First-principles data

rVV10 predicts that monoclinic diindium pentatelluride (space group C2/m) has an isotropic shear modulus μ (Hill approximation) of 11.75 GPa, a VRH Young's modulus of 29.90 GPa and a Hill-averaged Poisson ratio of 0.272. MACE-MPA-0 (machine-learned potential) predicts that cubic C4TaTi3 (space group Pm-3m) has an isotropic shear modulus μ (Hill approximation) of 220.0 GPa, a VRH Young's modulus of 530.2 GPa, a C11 of 649.7 GPa, a C12 of 124.5 GPa, a C44 of 195.4 GPa and a Hill-averaged Poisson ratio of 0.205.